Simulation summary

- Ba3VO5 in I4/mcm: r²SCAN+U conduction-band density-of-states effective mass 7.3 mₑ, CB effective density of states at room temperature 4.9e+20 cm^-3, energy offset of the next same-spin conduction band 0.37 eV, effective mass of a hole (m*h) 47 mₑ, effective hole mass for density of states calculations 18 mₑ, hole effective density of states (Nv) at room temperature 1.9e+21 cm^-3
- cubic Na3PS4: r2SCAN meta-GGA conduction-band density-of-states effective mass 0.62 mₑ, CB effective density of states at room temperature 1.2e+19 cm^-3, energy difference between the first and second conduction bands 1.90 eV, effective mass of a hole (m*h) 1.3 mₑ, effective hole mass for density of states calculations 2.7 mₑ, hole effective density of states (Nv) at room temperature 1.1e+20 cm^-3
- C13H12O5 in P2_1: r²SCAN+rVV10 conduction-band density-of-states effective mass 9.2 mₑ, CB effective density of states at room temperature 7e+20 cm^-3, energy difference between the first and second conduction bands 0.00 eV, effective mass of a hole (m*h) 22 mₑ, effective hole mass for density of states calculations 14 mₑ, hole effective density of states (Nv) at room temperature 1.4e+21 cm^-3
- TiIBr2 in Amm2: r²SCAN+U+rVV10 conduction-band density-of-states effective mass 13 mₑ, CB effective density of states at room temperature 1.1e+21 cm^-3, energy offset of the next same-spin conduction band 0.00 eV, effective mass of a hole (m*h) 3.3 mₑ, effective hole mass for density of states calculations 7.8 mₑ, hole effective density of states (Nv) at room temperature 5.5e+20 cm^-3
- SrAgF4 in I4/mcm: r2SCAN meta-GGA conduction-band density-of-states effective mass 28 mₑ, CB effective density of states at room temperature 3.6e+21 cm^-3, energy offset of the next same-spin conduction band 0.00 eV, effective hole mass for density of states calculations 26 mₑ, hole effective density of states (Nv) at room temperature 3.2e+21 cm^-3, energy offset ΔE to the next same-spin valence band 0.00 eV
- RbAg3Zn4F12 in Im-3: r2SCAN meta-GGA conduction-band density-of-states effective mass 0.45 mₑ, CB effective density of states at room temperature 7.6e+18 cm^-3, energy difference between the first and second conduction bands 3.74 eV, effective mass of a hole (m*h) 30 mₑ, effective hole mass for density of states calculations 26 mₑ, hole effective density of states (Nv) at room temperature 3.3e+21 cm^-3
- NaNpSeS in R3m: r²SCAN+rVV10 conduction-band density-of-states effective mass 1.4 mₑ, CB effective density of states at room temperature 4e+19 cm^-3, energy offset of the next same-spin conduction band 0.04 eV, effective mass of a hole (m*h) 0.67 mₑ, effective hole mass for density of states calculations 1.7 mₑ, hole effective density of states (Nv) at room temperature 5.7e+19 cm^-3
- BaCaGeO4 in P2_1/m: r2SCAN meta-GGA conduction-band density-of-states effective mass 0.47 mₑ, CB effective density of states at room temperature 8.2e+18 cm^-3, energy difference between the first and second conduction bands 1.40 eV, effective mass of a hole (m*h) 3.0 mₑ, effective hole mass for density of states calculations 7.0 mₑ, hole effective density of states (Nv) at room temperature 4.6e+20 cm^-3
- AgFeF5 in C2/c: r²SCAN+U conduction-band density-of-states effective mass 3.3 mₑ, CB effective density of states at room temperature 1.5e+20 cm^-3, energy offset of the next same-spin conduction band 0.00 eV, energy offset to the CBM of the other spin channel 1.90 eV, effective mass of a hole (m*h) 2.8 mₑ, effective hole mass for density of states calculations 2.0 mₑ
- Y2TeS2 in Immm: r²SCAN+rVV10 conduction-band density-of-states effective mass 0.74 mₑ, CB effective density of states at room temperature 1.6e+19 cm^-3, energy difference between the first and second conduction bands 0.45 eV, effective mass of a hole (m*h) 0.79 mₑ, effective hole mass for density of states calculations 1.1 mₑ, hole effective density of states (Nv) at room temperature 2.7e+19 cm^-3
- Rb3NaZn2H8 in P-3m1: r2SCAN meta-GGA conduction-band density-of-states effective mass 1.3 mₑ, CB effective density of states at room temperature 3.7e+19 cm^-3, energy difference between the first and second conduction bands 0.80 eV, effective mass of a hole (m*h) 1.6 mₑ, effective hole mass for density of states calculations 3.3 mₑ, hole effective density of states (Nv) at room temperature 1.5e+20 cm^-3
- KTl2BSe3 in P2_1/m: r²SCAN+rVV10 conduction-band density-of-states effective mass 0.98 mₑ, CB effective density of states at room temperature 2.4e+19 cm^-3, energy difference between the first and second conduction bands 0.39 eV, effective mass of a hole (m*h) 0.55 mₑ, effective hole mass for density of states calculations 0.83 mₑ, hole effective density of states (Nv) at room temperature 1.9e+19 cm^-3
- Ba3Rh2MoO9 in P6_3/mmc: r2SCAN meta-GGA conduction-band density-of-states effective mass 18 mₑ, CB effective density of states at room temperature 1.9e+21 cm^-3, energy difference between the first and second conduction bands 0.00 eV, effective mass of a hole (m*h) 3.3 mₑ, effective hole mass for density of states calculations 6.6 mₑ, hole effective density of states (Nv) at room temperature 4.3e+20 cm^-3
- Rb2Pt3NpS6 in Fmmm: r²SCAN+rVV10 conduction-band density-of-states effective mass 10 mₑ, CB effective density of states at room temperature 7.9e+20 cm^-3, energy offset of the next same-spin conduction band 0.10 eV, effective mass of a hole (m*h) 4.6 mₑ, effective hole mass for density of states calculations 7.2 mₑ, hole effective density of states (Nv) at room temperature 4.8e+20 cm^-3
- PbCl4 in C2/c: r²SCAN+rVV10 conduction-band density-of-states effective mass 0.92 mₑ, CB effective density of states at room temperature 2.2e+19 cm^-3, energy difference between the first and second conduction bands 0.37 eV, effective mass of a hole (m*h) 3.1 mₑ, effective hole mass for density of states calculations 7.0 mₑ, hole effective density of states (Nv) at room temperature 4.7e+20 cm^-3
- Sr4P2BrCl in P2/m: r²SCAN+rVV10 conduction-band density-of-states effective mass 1.0 mₑ, CB effective density of states at room temperature 2.6e+19 cm^-3, energy difference between the first and second conduction bands 0.00 eV, effective mass of a hole (m*h) 3.2 mₑ, effective hole mass for density of states calculations 4.4 mₑ, hole effective density of states (Nv) at room temperature 2.4e+20 cm^-3